Computed values

Within PBE, a (11-20)-oriented surface of AlGaInAs3 in P3m1, no. 156 (8.3 Å film) is found to have a specific surface energy of 0.52 J/m2. Within PBE, a (0001)-oriented surface of SnCu3 in P63/mmc, no. 194 (8.6 Å film) is found to have a specific surface energy of 0.88 J/m2. Within PBE, a (11-20)-oriented surface of WC-type NbN (8.8 Å film) (remark: doubtful: it includes the strain energy of another functional's geometry) is found to have a specific surface energy of 2.88 J/m2. The (11-20) surface of InAlNSb in R3m (3.8 Å film) was studied in LDA, where its specific surface energy equals 0.38 J/m2. Within PBE, a (11-20)-oriented surface of rhombohedral Bi in R-3m, no. 166 (11.5 Å film) is found to have a specific surface energy of 0.35 J/m2. In experiments on Bi (phase not stated), the mean surface energy is 0.55 J/m² (523 K). Within PBE, a (0001)-oriented surface of Zn3Cu in P63/mmc, no. 194 (4.3 Å film) is found to have a specific surface energy of 0.80 J/m2. The (010) surface of Sb4Se3Te3 in C2/m (6.2 Å film) was studied in PBEsol, where its specific surface energy equals 0.50 J/m2. Within r2SCAN, the (11-20) surface of Al5PAs3Sb in R3m (4.0 Å film) is found to have a specific surface energy of 0.62 J/m2. Within PET-MAD-S 1.6 (machine-learned potential), a (10-10)-oriented surface of InAl5N6 in P31m, no. 157 (9.6 Å film) is found to have a specific surface energy of 2.35 J/m2. The (100) surface of MoAs2 in C2/m (11.8 Å film) was studied in PET-OMAD-S (machine-learned potential), where its specific surface energy equals 1.29 J/m2. Within RPBE+D3, a (010)-oriented surface of In6As5Sb in Cm, no. 8 (13.1 Å film) (remark: doubtful: it includes the strain energy of another functional's geometry) is found to have a specific surface energy of 0.59 J/m2. Within LDA, a (110)-oriented surface of BiInIr in F-43m, no. 216 (6.8 Å film) is found to have a specific surface energy of 0.97 J/m2. A (001)-oriented surface of alpha-VNaO3 (5.5 Å film) was studied in PBE (remark: doubtful: it includes the strain energy of another functional's geometry), where its specific surface energy equals 0.40 J/m2. The (11-20) surface of NiCuIn in P3m1 (8.4 Å film) was studied in PBE, where its specific surface energy equals 1.04 J/m2. The (11-20) surface of TaWN2 in P3m1 (6.0 Å film) was studied in MACE-MPA-0 (machine-learned potential), where its specific surface energy equals 1.07 J/m2. Within EAM (force field), the (0001) surface of Fe2PtNi9 in P-3m1 (6.2 Å film) is found to have a specific surface energy of 1.72 J/m2. A (110)-oriented surface of TiGeSi in F222, no. 22 (6.4 Å film) was studied in PBE, where its specific surface energy equals 1.51 J/m2. Within LDA, the (001) surface of ZrSi2 in Cmcm (3.7 Å film) (remark: doubtful: it includes the strain energy of another functional's geometry) is found to have a specific surface energy of 1.84 J/m2. Within r2SCAN, a (010)-oriented surface of VWNb2O8 in Cmm2, no. 35 (6.8 Å film) (remark: not the ground state; doubtful: it includes the strain energy of another functional's geometry) is found to have a specific surface energy of 1.06 J/m2. The (110) surface of Sc2PtZn in Fm-3m (4.6 Å film) was studied in PBEsol, where its specific surface energy equals 1.33 J/m2. A (100)-oriented surface of ordered YSc0.5In0.5N2 in I4/mmm, no. 139 (4.8 Å film) was studied in r²SCAN+SOC (remark: doubtful: it includes the strain energy of another functional's geometry), where its specific surface energy equals 1.02 J/m2. Within PBE, a (110)-oriented surface of Co2RhRu in P4/mmm, no. 123 (3.7 Å film) is found to have a specific surface energy of 2.44 J/m2. Within PBEsol, a (10-10)-oriented surface of MoTaN2 in P-3m1, no. 164 (5.0 Å film) is found to have a specific surface energy of 2.18 J/m2. Within PBE, a (100)-oriented surface of Au3Ti in I4/mmm, no. 139 (4.3 Å film) is found to have a specific surface energy of 1.03 J/m2.